Simulation summary

Ge(110) surface with each topmost Ge atom bonded to one H atom, etch step (*Ge)(*GeH)2Ge(OH) + H2O(g) + NH3(g) → (*GeH)2Ge(OH)2 + *GeH + NH3(g) (H2O breaking the Ge-Ge back bond, with NH3 as the proton's relay), A_cell = 1.36 nm²
functional: HSE06-D3(BJ)//r2SCAN+rVV10 with a ωB97M-V cluster correction
remark: r2SCAN+rVV10 missed its lab check on barriers; a higher saddle may lie on the way; the saddle covers only a later part of the step; the saddle covers only part of the step
reverse barrier (from the adsorbed products): 1.06 eV

adsorbate-free InAs(110), etch step *InCl + Cl2(g) → *InCl-Cl + Cl (on 1 As), where Cl is shared with In (Cl2 splitting its Cl-Cl bond; once the site has reacted with 1 Cl2), 1.57 nm² slab cell
functional: ωB97M-V//r2SCAN+rVV10
remark: not checked against measurements; a barrierless path may exist; a higher saddle may lie on the way; a lower path may exist; the saddle covers only a later part of the step; the saddle covers only part of the step
reverse barrier: 0.20 eV

threefold-coordinated Si atom with one dangling bond and three Si neighbours, near the interface between HfSiO4 and Si(001), 0.6 Å into the Si from interface 1, the upper (001) face of Si against HfSiO4, total charge 0, reaction: Si• + HF → Si-F + H
functional: HISS
remark: one path at one site in one model; the released atom ends up bonded, not free; the climb out of an intermediate well exceeds this barrier; more than one step, with one saddle converged; not checked against measurements
reverse barrier: 0.55 eV

adsorbate-free GaP(110), etch step *PH2 + *PH → *P + PH3(g) (PH3 forming from PH2 and a neighbouring PH; once the site has reacted with 3 HF), A_cell = 1.25 nm²
functional: RPBE//r2SCAN+rVV10
remark: not checked against measurements; the initial surface may have a lower form; the product's form varies between like surfaces
reverse barrier (from the adsorbed products): 0.34 eV

a Si dangling bond (backed by three Si) near the interface of Al2O3 on Si(001), 0.5 Å into the Si from interface 2, the lower (001) face of Si against Al2O3, total charge 0, reaction: Si-F + H2O → Si-OH + HF
functional: HISS
remark: one path at one site in one model; an end point may not be fully relaxed; more than one step, with one saddle converged; the path dips below its end; not checked against measurements
reverse barrier: 1.08 eV

beta-PbF2 (111), ligand transfer F* + SiHCl(CH3)2 → Cl* + SiHF(CH3)2, which hands Cl to a top Pb atom (originally bonded to 7 F), 1.35 nm² slab cell
functional: HSE06-D3(BJ)//r2SCAN+rVV10
remark: r2SCAN+rVV10 missed its lab check on barriers; may include a rearrangement of the surface
reverse barrier (from the adsorbed products): 1.05 eV

(10-10)-oriented AlN with one Al–NH2 bond per surface Al and one N–H bond per surface N, etch step *Al + *NH2 + HF(g) + NH3(g) → *Al-F + NH3(g) + NH3(g) (HF turning NH2 into NH3, with NH3 as the proton's relay), A_cell = 0.93 nm²
functional: rev-vdW-DF2//r2SCAN+rVV10
remark: not checked against measurements; a barrierless path may exist; a higher saddle may lie on the way; the saddle covers only a later part of the step; the saddle covers only part of the step
reverse barrier (from the adsorbed products): 0.36 eV

a Si dangling bond (backed by two Si and one O) near the interface of HfO2 on Si(001), 0.4 Å into the Si from interface 1, the upper (001) face of Si against HfO2, total charge 0, reaction: Si• + HCl → Si-Cl + H
functional: HISS
remark: one path at one site in one model; the released atom ends up bonded, not free; an end point may not be fully relaxed; the climb out of an intermediate well exceeds this barrier; more than one step, with one saddle converged; the path dips below its end; the products have a lower arrangement; not checked against measurements
reverse barrier: 0.97 eV